DFT results

Mg3Al2N4 [C2/c, No. 15], at 300 kelvin by r2SCAN meta-GGA => cubic forces at classical thermal displacements percent of harmonic 13, four phonon percent of heat carrying phonons scattering 10, tunnelling percent of conductivity 10
LiC5H3O4N2·H2O [P1, No. 1] by r2SCAN and r2SCAN+rVV10 (remark: signs depend on the cell's orientation) => ions' part of the Pockels coefficient (r22) 0.38 pm/V, ions' part of the Pockels coefficient (r13) -0.72 pm/V, ions' part of the Pockels coefficient (r31) 0.66 pm/V, ions' part of the Pockels coefficient (r33) -0.34 pm/V, ions' part of the Pockels coefficient (r23) -0.40 pm/V, ions' part of the Pockels coefficient (r21) 0.39 pm/V
InGaAlSb3 [Imm2, No. 44], hole transport by HSE06 with spin–orbit coupling => Seebeck coefficient at 600 K (doping 1e+18 per cm³) 496 μV/K, Seebeck coefficient at 600 K (doping 1e+19 per cm³) 305 μV/K, Seebeck coefficient at 600 K (doping 1e+20 per cm³) 139 μV/K
Ba3LaYS6 [R-3c, No. 167] by r2SCAN+rVV10 => isochoric specific heat at 298 K 0.311 J/(g K)
TbS2 [P21/c] by r2SCAN meta-GGA => formation energy -2.0 eV per atom
Li2O2 [P-6m2, No. 187] by r2SCAN meta-GGA => elastic constant (C11) 177 GPa, elastic constant (C12) 67.0 GPa, elastic constant (C13) -7.4 GPa, elastic constant (C33) 266 GPa, elastic constant (C44) 12.1 GPa
TlYS2 [R-3m], electrons by HSE06 with spin–orbit coupling => highest power factor over relaxation time (300 K) 14 ×10¹⁰ W/(m K² s), highest power factor over relaxation time (600 K) 37 ×10¹⁰ W/(m K² s), highest power factor over relaxation time (900 K) 64 ×10¹⁰ W/(m K² s)
dehydrated K-natrolite (K2Al2Si3O10) by r2SCAN meta-GGA => highest phonon frequency 1141 cm-1, highest longitudinal phonon frequency at gamma 1141 cm-1, mean phonon frequency 475 cm-1, Debye temperature of the mean phonon frequency 911 K, widest phonon gap 139 cm-1, zero point energy 88.3 meV/atom
Ir4Si5 [P21/m, No. 11] by r2SCAN meta-GGA => mean phonon frequency (Ir) 137 cm-1, mean phonon frequency (Si) 345 cm-1
ScPtP [Pnma] by r2SCAN meta-GGA => rms displacement along one axis at 298 K (Sc) 0.071 Å, rms displacement along one axis at 298 K (Pt) 0.086 Å, rms displacement along one axis at 298 K (P) 0.073 Å
AgAuGa2Te4 [I-4, No. 82], negative charge carriers (e⁻) by HSE06 with spin–orbit coupling => Seebeck coefficient at 300 K (doping 1e+18 per cm³) -153 μV/K, Seebeck coefficient at 300 K (doping 1e+19 per cm³) -49 μV/K
Mn5Ge2 [Ibam, No. 72], at 300 kelvin by r2SCAN meta-GGA (remark: metallic, and in good metals electrons carry most of the heat; the lattice part leaves out scattering by electrons, so may be too high) => lattice thermal conductivity (a) 4.1 W/(m K), lattice thermal conductivity (b) 3.4 W/(m K), lattice thermal conductivity (c) 3.8 W/(m K)
BaSnS2 [Pm, No. 6], at 300 kelvin by r2SCAN+rVV10 => cubic forces at classical thermal displacements percent of harmonic 22, four phonon percent of heat carrying phonons scattering 9, tunnelling percent of conductivity 3
Sr6Fe(CN2)2N3 [P21212, No. 18] by r2SCAN and PBEsol+U (remark: signs depend on the cell's orientation) => piezoelectric stress coefficient (e14) -0.42 C/m², piezoelectric stress coefficient (e25) -0.34 C/m², piezoelectric stress coefficient (e36) -0.31 C/m²
GaAlN2 [Pmc21], electrons by r2SCAN with spin–orbit coupling => highest power factor over relaxation time (300 K) 2.1 ×10¹⁰ W/(m K² s), highest power factor over relaxation time (600 K) 5.7 ×10¹⁰ W/(m K² s), highest power factor over relaxation time (900 K) 10 ×10¹⁰ W/(m K² s)
AgAl5Se8 [P-42m, No. 111] by r2SCAN with spin–orbit coupling => undoped Seebeck coefficient (a, 900 K) -305 μV/K, undoped Seebeck coefficient (c, 900 K) -1157 μV/K
paramontroseite VO2 [Pnma] by r2SCAN+U => vibrational free energy (50 K) 75 meV/atom, vibrational free energy (100 K) 75 meV/atom, vibrational free energy (200 K) 69 meV/atom, vibrational free energy (298 K) 56 meV/atom, vibrational free energy (600 K) -16 meV/atom, vibrational free energy (1000 K) -167 meV/atom
GeSi3O8 [P3221, No. 154] by r2SCAN meta-GGA => refractive indices for light polarised (across c) 1.578, refractive indices for light polarised (along c) 1.590
Ba3CuSb2O9 [C2/m, No. 12] by r2SCAN meta-GGA (remark: has imaginary modes) => most imaginary phonon frequency -49 cm-1, highest phonon frequency 706 cm-1
BaAl2Se4 [Cccm], at 300 K by r2SCAN+rVV10 => lattice thermal conductivity 2.6 W/(m K), isotopically pure lattice thermal conductivity 2.7 W/(m K), lattice thermal conductivity in 100 nm grains 1.9 W/(m K), lattice thermal diffusivity 2.0 mm²/s, isochoric heat capacity 1.33 MJ/(m³ K), heat capacity weighted anharmonic linewidth percent of frequency 1.4
Al2BiP [I-42d, No. 122] by r2SCAN+rVV10 => rms displacement along one axis at 0 K (Al) 0.054 Å, rms displacement along one axis at 0 K (Bi) 0.035 Å, rms displacement along one axis at 0 K (P) 0.050 Å
Ag2ScGaSe4 [I-4, No. 82] by r2SCAN meta-GGA => refractive indices for light polarised (across c) 2.639, refractive indices for light polarised (along c) 2.628
CaLaAl3O7 [P21, No. 4] by r2SCAN meta-GGA (remark: signs depend on the cell's orientation) => Pockels coefficient (r61) 0.10 pm/V, Pockels coefficient (r22) 0.04 pm/V
Y5ScN6 [C2/m, No. 12], hole transport by HSE06 with spin–orbit coupling => Seebeck coefficient at 600 K (doping 1e+18 per cm³) 606 μV/K, Seebeck coefficient at 600 K (doping 1e+19 per cm³) 409 μV/K, Seebeck coefficient at 600 K (doping 1e+20 per cm³) 223 μV/K, Seebeck coefficient at 600 K (doping 1e+21 per cm³) 83 μV/K
BiTeSe [C2/m], electrons by r2SCAN with spin–orbit coupling (remark: The undoped crystal's own electrons and holes change the coefficient by 10 μV/K or more up to 10¹⁸ per cm³ at 300 K, up to 10¹⁹ at 600 K and up to 10²⁰ at 900 K, and the second set's often at heavier doping and lower temperature too. Those values hang on the gap, and on giving electrons and holes the same relaxation time. r2SCAN usually makes a gap too narrow. HSE06 gives these bands a gap of 0.33 eV) => Seebeck coefficient at 300 K (doping 1e+18 per cm³) -444 μV/K, Seebeck coefficient at 300 K (doping 1e+19 per cm³) -275 μV/K, Seebeck coefficient at 300 K (doping 1e+20 per cm³) -148 μV/K, Seebeck coefficient at 300 K (doping 1e+21 per cm³) -46 μV/K
Nb2Co2GaBi [I-42d, No. 122], at 300 kelvin by r2SCAN meta-GGA => lattice thermal conductivity 12 W/(m K), isotopically pure lattice thermal conductivity 12 W/(m K), lattice thermal conductivity in 100 nm grains 7.2 W/(m K), lattice thermal diffusivity 5.4 mm²/s, isochoric heat capacity 2.27 MJ/(m³ K), heat capacity weighted anharmonic linewidth percent of frequency 0.55
Sr2Mn2O4Se [Pnma] by r2SCAN and HSE06 => highest polar longitudinal frequency 672 cm-1
BaSr3Sb2O [I4mm, No. 107], negative charge carriers (e⁻) by HSE06 with spin–orbit coupling => highest power factor over relaxation time (300 K) 2.6 ×10¹⁰ W/(m K² s), highest power factor over relaxation time (600 K) 6.9 ×10¹⁰ W/(m K² s), highest power factor over relaxation time (900 K) 12 ×10¹⁰ W/(m K² s)
Sb4Se3 [R-3m], holes by r2SCAN with spin–orbit coupling (remark: The undoped crystal's own electrons and holes change the coefficient by 10 μV/K or more up to 10¹⁹ per cm³ at 300 K, up to 10²⁰ at 600 K and up to 10²⁰ at 900 K, and the second set's often at heavier doping and lower temperature too. Those values hang on the gap, and on giving electrons and holes the same relaxation time. r2SCAN usually makes a gap too narrow. HSE06 gives these bands a gap of 0.04 eV) => Seebeck coefficient at 600 K (doping 1e+18 per cm³) 24 μV/K, Seebeck coefficient at 600 K (doping 1e+19 per cm³) 59 μV/K, Seebeck coefficient at 600 K (doping 1e+20 per cm³) 122 μV/K, Seebeck coefficient at 600 K (doping 1e+21 per cm³) 32 μV/K
BaGa2O4 [Cmc21, No. 36], negative charge carriers (e⁻) by HSE06 with spin–orbit coupling => Seebeck coefficient at 900 K (doping 1e+18 per cm³) -511 μV/K, Seebeck coefficient at 900 K (doping 1e+19 per cm³) -315 μV/K, Seebeck coefficient at 900 K (doping 1e+20 per cm³) -138 μV/K
LaCr4Se8 [R-3m, No. 166], at 300 kelvin by r2SCAN meta-GGA => frequency below which heat is carried in 100 nm grains (50%) 46 cm-1, frequency below which heat is carried in 100 nm grains (90%) 107 cm-1
La3O4Br [Cmcm, No. 63], at 300 kelvin by r2SCAN meta-GGA => median speed (heat carriers along the best direction) 1.5 km/s, median lifetime (heat carriers along the best direction) 5.4 ps